hydroxyl-covered hexagonal La2O3(0001) bearing 10.0 OH groups per square nanometer, N atom (in C6H6N; bonded to H and C, and to 2 La of the surface) of the adsorbed product of the step OH* + aniline → NHPh* + H2O, coverage 0.83 per nm²
functional: r²SCAN on r²SCAN+rVV10 geometries
remark: one of several forms of this termination; the surface is metastable, as it has a lower form; the product may have lower forms; a little less sure, as it converged slowly
Bader charge of N (with the core hole, counting its charge): -1.28 e
adsorbate's gain of Bader electrons with the core hole (which overstates the charge transfer): 0.20

clean AlN(10-10) surface, surface N atom (bonded to 3 Al, and to Hf of the adsorbate; 0.1 Å above the adsorbate-free surface's top heavy atom) beside adsorbed HfCp(NMe2)3 (with a ligand detached from its metal), coverage 0.59 per nm²
functional: r²SCAN on r²SCAN+rVV10 geometries
remark: partly dissociated, with a bond stretched by over 18%; at best metastable, as a reacted form is lower
Bader charge of N (ground state): -2.25 e
Bader charge of N (with the core hole, counting its charge): -1.69 e

distorted, bare (100) slab of cubic TaN, surface N atom (bonded to 4 Ta, and to Si of the adsorbate; 0.3 Å above the adsorbate-free surface's top heavy atom) beside intact adsorbed SiH2Cl2, coverage 0.65 per nm²
functional: r²SCAN on r²SCAN+rVV10 geometries
remark: the thin slab distorts; the surface is metastable, as it has a lower form; at best metastable, as a reacted form is lower
Bader charge of N (ground state): -1.90 e
Bader charge of N (with the core hole, counting its charge): -1.56 e

gallium(III) nitride (GaN), Be_i-B_Ga associate, charge 0
functional: r²SCAN
Bader charge of N (mean over 2 atoms 3.7 Å from the defect's centre): -1.61 e
Bader charge of N (one atom 3.9 Å from the defect's centre): -1.62 e